W2N (I41/amd) by PBEsol + non-self-consistent spin-orbit coupling on rescaled r²SCAN geometries (remark: not checked against measurements) -> bulk ballistic conductance per unit area along [100] at room temperature 0.890 ×10¹⁵ S/m²
adlayer of atomic I on Al/Cu-terminated θ-CuAl2(101), supercell area of 1.41 nm² by rev-vdW-DF2 -> work function for an areal density of 0.7 adsorbates per nm² 4.63 eV, Bader net charge per adsorbed species (mean) at 0.7/nm² -0.58 e, work function for an areal density of 2.1 adsorbates per nm² 4.63 eV, Bader net charge per adsorbed species (mean) at 2.1/nm² -0.57 e, work function for an areal density of 3.6 adsorbates per nm² 4.61 eV, Bader net charge per adsorbed species (mean) at 3.6/nm² -0.56 e
amorphous Ga-Zn oxide (Ga:Zn = 1:5), O atom (neighbours Zn at 1.89 Å (which has 4 O), Ga at 1.90 Å (5 O), Zn at 1.94 Å (4 O); 3.5 Å from the defect) at an O vacancy (charge 0; the missing O was bonded to 1 Ga and 3 Zn; nearest metals Zn at 1.6 Å, Ga at 1.6 Å, Zn at 2.4 Å, Zn at 2.4 Å and Ga at 3.2 Å) by r²SCAN (remark: such values missed their lab check; a learned potential made the glass) -> nuclear quadrupole coupling constant C_Q of ¹⁷O 3.71 MHz, EFG asymmetry parameter η 0.37
4H-SiC (P63mc), Cl on C's site next to a vacancy of Si, on the hexagonal site of C and the quasi-cubic site of Si, net spin 2 μB at charge +1 and 1 μB at charge 0 by DD-r²SCAN (remark: the spin is unsure; such values missed their lab check) -> free-to-bound emission linewidth at 0 K (electron capture in charge state +1) 0.34 eV, FWHM at 0 K of the luminescence from hole capture by a centre of charge 0 0.36 eV
C (Fd-3m), Ge on C's site next to N on C's site, charge 0, spin 1/2, about Cs symmetry, nucleus: N with 2 C at 1.43 Å and 1 Ge at 1.73 Å, part of the defect, 2.02 Å from the atom with the most spin by PBEsol on HSE06 geometries -> ¹⁴N isotropic hyperfine coupling constant 103 MHz, ¹⁴N dipolar HFCC A_dip (A∥ = A_iso + 2A_dip) 9.52 MHz, quadrupolar coupling constant CQ for nitrogen-14 -3.63 MHz, integrated spin magnetization in the atom's Voronoi volume 0.183 electrons
amorphous In-Ga mixed oxide with a molar In-to-Ga ratio of 3:1, In atom (bonded to 4 O; to 6 O without the defect; 2.78 Å from the defect) at an O vacancy (charge 0; the missing O was bonded to 4 In; nearest metals In at 1.7 Å, In at 2.2 Å, In at 2.4 Å, In at 2.8 Å and In at 3.3 Å) by r²SCAN (remark: not checked against measurements; a learned potential made the glass; it may ionize in a larger cell; with the core hole its sign may differ) -> initial-state In 1s core-level shift (CLS) from the mean In binding energy in the defect-free film 0.50 eV, ΔEB(In 1s, initial state) with respect to the same site in the defect-free cell 0.10 eV
cubic Y2O3, oxygen self-interstitial, charge +2, C1 symmetry, atom: the defect's O, with 2 O and 3 Y as neighbours by r²SCAN -> ωE (stiffest axis, all other atoms clamped) 678 cm^-1, single-atom vibrational frequency along the axis of intermediate stiffness with all other atoms frozen 491 cm^-1, Einstein wavenumber along the softest principal axis (all other atoms fixed) 239 cm^-1
Mo (#229), interstitial helium atom at a ⟨100⟩-type edge dislocation, b = ⟨100⟩, ξ ∥ ⟨011⟩, (011) glide plane, defect repeated periodically every 8.9 Å along the line by PBEsol (remark: the same calculation in r2SCAN missed its lab check in other metals) -> dislocation binding energy Eb (Eb > 0 means attraction) 2.99 eV
zinc-blende GaAs (#216), substitutional osmium on the gallium site, total spin moment of 1 μB in the 0 charge state and 2 μB in the -1 charge state by r²SCAN (remark: the spin is unsure; one charge would lose its carrier to a band; this method missed its lab check) -> (-/0) thermodynamic transition level above the valence band edge 1.06 eV, (-/0) thermodynamic transition level below the conduction band edge -0.11 eV
ordered Hf0.5Zr0.5O2 (#7), substitutional antimony on the hafnium site, total spin moment of 1 μB in the 0 charge state and 0 μB in the -1 charge state by HSE06 + one-dimensional multiphonon theory (remark: one charge is never the lowest (negative U); such values missed their lab check badly, and real capture can be far faster) -> electron capture cross-section σn at room temperature via direct multiphonon emission, defect charge q = 0 before capture 5.7e-21 cm², electron capture cross-section σn at 150 K via direct multiphonon emission, defect charge q = 0 before capture 1.5e-21 cm², electron capture cross-section σn at 450 K via direct multiphonon emission, defect charge q = 0 before capture 2.8e-20 cm², direct multiphonon rate coefficient for electron capture at room temperature into the defect with initial charge q = 0 4.9e-14 cm³/s, Eσ for electron capture near 300 K, initial charge state q = 0 0.09 eV
hydroxylated monoclinic HfO2(001), with 7.6 bridging OH per nm², reaction O-H* + O-Zr(NMe2)3* → (O)2Zr(NMe2)2* + HNMe2 (later ligand exchange; following O-H* + Zr(NMe2)4 → O-Zr(NMe2)3* + HNMe2; the grafted Zr is bonded to two O and one OH of the surface), 1.06 nm² cell by r²SCAN+rVV10 (remark: this method missed its lab check on barriers) -> Ea 0.48 eV, back-reaction barrier from the surface-bound products 1.20 eV, largest energy rise from any state to any later state along the reaction coordinate, including product desorption 1.26 eV
gas-phase dissociative electron attachment e⁻ + BMe3(NHMe2) → BMe2(NHMe2)⁻ (as loosely held pieces) + CH3 by r²SCAN-D4//ωB97X-D3(BJ) (remark: not checked against measurements) -> thermochemical reaction threshold ΔE(0 K) 4.50 eV